## MgZn3Hg2TeSSe4 in Cm, #8, periodic 2/2 multilayer
HSE06 results
cell volume per atom: 26.0 A^3/atom

## CdHgSe2 in R-3m
r2SCAN results
density of states within about 0.4 eV of the Fermi energy: 0.379 states/eV per atom

## MgAl2Se2S2 in C2, 1 + 1 superlattice
HSE06+BSE results
index of refraction at 589 nm (excitons included): 2.473

## tantalum aluminum silicide (TaAlSi) in Pmn21, #31, periodic 2/2 multilayer
PBEsol results
cell volume per atom: 15.2 A^3/atom

## MgAu2Ga in P63/mmc
rSCAN results
density of states within about 0.4 eV of the Fermi energy: 0.213 states/eV per atom

## intermetallic PdCu4Au2 in P-4m2, #115
PBEsol results
E_form: 0.04 eV atom⁻¹

## barium silver iridium sulfide (Ba2AgIrS4) in C2/m, #12, periodic 1/1 multilayer
HSE12+SOC results
cell volume per atom: 26.5 A^3/atom

## Ti6InSn in Pmm2, 1 + 1 superlattice
MACE-MPA-0 (machine-learned potential) results
E_form: -0.22 eV atom⁻¹

## ZrSeHI, sheet, two monolayers stacked with a 180° twist, selenium above hydrogen
rev-vdW-DF2 results
calculated band-gap energy: 0.35 eV

## La2FeRuGe2 in P-4m2, 1 + 1 superlattice
AM05 results
density of states within about 0.4 eV of the Fermi energy: 0.839 states/eV per atom

## K2BiSbS2Te2 in Pm, #6, periodic 1/1 multilayer
HSE06 results
calculated band-gap energy: 1.43 eV

## molybdenum tungsten boride (MoWB4) in R-3m, #166, periodic 2/2 multilayer
r2SCAN results
cell volume per atom: 9.1 A^3/atom

## intermetallic Zn4Ga2MgAl in C2/m, #12, periodic 1/1 multilayer
r2SCAN-L results
remark: doubtful: it includes the strain energy of another functional's geometry
E_form: 0.04 eV atom⁻¹

## SrCaAgMg in Pm, 1 + 1 superlattice
PBEsol results
density of states within about 0.4 eV of the Fermi energy: 0.768 states/eV per atom

## MoWCr2Ni2 in Imm2, 1 + 1 superlattice
PET-OMat-S (machine-learned potential) results
E_form: 0.05 eV atom⁻¹

## nickel platinum silicide (NiPtSi) in P4/nmm, #129
PBEsol+DMFT results
highest long-lived on-site d-electron moment in the paramagnetic (PM) phase: 0.000 Bohr magnetons
max. d-shell μ_inst: 0.949 Bohr magnetons
quasiparticle mass enhancement: 1.084